First-principles data

crystal  symmetry  system  theory  result
RuBa2LiO6  #225  -  r2SCAN+D3(BJ)-ATM  near-Fermi-level density of states (DOS, window half-width ≈ 0.2 eV) 0.441 states/eV per atom; spin polarisation near the Fermi level 90.08 %; maximum site-projected spin moment 0.603 Bohr magnetons
Ti3Pd4In2  P-3m1  (10-10) surface, 11.5 Å film  DFT (r2SCAN)  near-Fermi-level density of states (DOS, window half-width ≈ 0.2 eV) 0.768 states/eV per atom; spin polarisation near the Fermi level 6.81 %; maximum site-projected spin moment 0.962 Bohr magnetons
Ag2Pd5La  #139  (100) surface, 6.2 Å film  DFT (r2SCAN)  near-Fermi-level density of states (DOS, window half-width ≈ 0.2 eV) 0.408 states/eV per atom
NiSnBi  -  (11-20) film, about 8 Å thick (on the ordered crystal's own axes), with In for the outermost Sn  HISS  near-Fermi-level density of states (DOS, window half-width ≈ 0.2 eV) 0.522 states/eV per atom